Calculated properties

[r²SCAN] Heusler Ni2SnYb: crystal density = 10.42 g/cm^3, energy relative to competing phases = 121 meV atom⁻¹, cohesive energy = 3.98 eV per atom, density of states at the Fermi level = 1.80 per eV per atom
[r²SCAN+U] Sr2FeSbO6 in P21/c: crystal density = 5.97 g/cm^3, energy relative to competing phases = 24 meV atom⁻¹
[rev-vdW-DF2] CdClO2Tl in P-3m1: exfoliation energy (E_exf) = 13.0 meV/Å², electron affinity χ of an isolated single layer = 7.64 eV
[r²SCAN] MgZr2SiSb2 in P-4m2: crystal density = 5.97 g/cm^3, cohesive energy = 4.22 eV per atom, density of states at the Fermi level = 0.626 per eV per atom
[r²SCAN] Bi4La3Pt3 in I-43d: crystal density = 11.41 g/cm^3, energy relative to competing phases = 27 meV atom⁻¹, cohesive energy = 4.82 eV per atom, density of states at the Fermi level = 0.79 per eV per atom
[r²SCAN] Co3S2 in R32: maximum local moment m_max = 1.23 μB, μ_0M_s = 0.00 T, magnitude of the spin polarization at the Fermi level = 0.0 %, FM stabilisation energy against the most favourable competing order = -41 meV per magnetic atom
[r²SCAN] NO6Sm2Tc2 in I41md (remark: 4f moments left out): magnetic moment = 0.0 μB/atom
[PBE+U] Ba2Cr2CsF11 in I4/mmm: phonon frequency with the largest IR intensity = 495 cm-1, band strength A of the most intense infrared absorption = 1620 km/mol per formula unit, volume-normalized sum of all IR mode intensities = 12.87 km/mol per Å³, highest zone-centre vibrational wavenumber excluding the longitudinal-optical (LO) shift = 569 cm-1
[GGA-PBE] B2PtTa5 in I4/mcm: crystal density = 15.79 g/cm^3, energy relative to competing phases = 100 meV atom⁻¹, cohesive energy = 7.86 eV per atom, density of states at the Fermi level = 0.58 per eV per atom
[r²SCAN+rVV10] KNNb2O3 in Pm, without spin polarization: heat of formation = -2.1 eV per atom
[r²SCAN+D4] (C4H8S2)(C2I2) in C2/m: crystal density = 2.41 g/cm^3, energy relative to competing phases = 274 meV atom⁻¹
[r²SCAN] AlLi3P2 in Ibam: heat of formation = -0.8 eV per atom